Computed values

[r2SCAN on r2SCAN+rVV10 geometries] NH2/NH-terminated a-Si3N4 (4.3 NH2 nm⁻², 4.3 NH nm⁻²), N atom (in C6H18HfN3; bonded to 2 C and Hf, and to Si of the surface) of the adsorbed product of the step N-H* + Hf(NMe2)4 → N-Hf(NMe2)3* + HNMe2, coverage 0.86 per nm² (remark: one small patch, and a learned potential made the glass; the surface is metastable, as it has a lower form; the product may have lower forms): ground-state Bader charge of N = -1.37 e, q_Bader(N) with the core hole (hole charge included) = -1.26 e, Bader electrons gained by the adsorbate upon core-hole creation (overestimates the charge transfer) = 0.21
[r2SCAN on r2SCAN+rVV10 geometries] GaAs(110) surface with every topmost Ga capped by one OH and every topmost As by one H, N atom (in C6H18HfN3; bonded to 2 C and Hf; accepting an H bond from O; one of 3 alike) of the adsorbed product of the step O-H* + Hf(NMe2)4 → O-Hf(NMe2)3* + HNMe2, coverage 0.74 per nm² (remark: the surface is metastable, as it has a lower form; the product may have lower forms): ground-state Bader charge of N = -1.31 e, q_Bader(N) with the core hole (hole charge included) = -1.21 e, Bader electrons gained by the adsorbate upon core-hole creation (overestimates the charge transfer) = 0.16, max–min spread in initial-state N 1s chemical shifts among like atoms = 0.34 eV
[r2SCAN] wurtzite GaN (P63mc), B on Ga's site next to F on N's site, charge 0, atom: N with 1 B at 1.61 Å and 3 Ga at 1.95 to 2.01 Å, 1.6 Å from the defect: ground-state Bader charge of N = -1.75 e, Δq_Bader(N) relative to the pristine bulk = -0.14 e
[r2SCAN on r2SCAN+rVV10 geometries] distorted, bare (100) slab of cubic TaN, surface N atom (bonded to 4 Ta, and to Si of the adsorbate; 0.3 Å above the adsorbate-free surface's top heavy atom) beside reacted SiCl4 (split into Si (on N) and 4 × Cl (on Ta)), coverage 0.65 per nm² (remark: the thin slab distorts; the surface is metastable, as it has a lower form; other products may be lower): ground-state Bader charge of N = -1.81 e, q_Bader(N) with the core hole (hole charge included) = -1.51 e